Simulation summary

Calculations on Cu(iPr-amd) adsorbed on Al-terminated θ-CuAl2(001) precovered with 6.6 CH3 per nm² (1.83 nm² cell, iPr-amd: N,N'-diisopropylacetamidinate) with rev-vdW-DF2 (remark: the surface itself rearranges; the layer rearranges into a higher form than its reference, and a lower one may exist) yield a net Bader charge on the adsorbate of -1.07 e, a work function change on adsorption of -0.52 eV and a highest harmonic wavenumber of the adsorbate of 3150 cm-1.
With PBEsol on rescaled r²SCAN geometries, we obtain for a freestanding [100]-oriented nanowire, 1.32 nm in diameter, of cubic tantalum metal (Ta) (space group Im-3m, No. 229) (25 atoms per repeat, 300 K, current along the wire) (remark: not checked against measurements; functionals differ widely on its moments) a ballistic conductance (Fermi level shifted by -0.2 eV) of 25.1 G₀, a ballistic conductance (Fermi level shifted by -0.1 eV) of 27.6 G₀, a ballistic conductance (Fermi level shifted by +0.1 eV) of 23.1 G₀ and a ballistic conductance (Fermi level shifted by +0.2 eV) of 21.3 G₀.